Simulation summary

EuBaCs2I6 [P2_1/c] by PBE => formation energy -1.68 eV/atom
CdCa2AsP [Cmc2_1], gap: HSE06, wavelength: 589, thickness: 500 by r²SCAN with independent particles and HSE06's gap, at 589 nm => refractive index at 589 nm 3.58, birefringence at 589 nm 0.281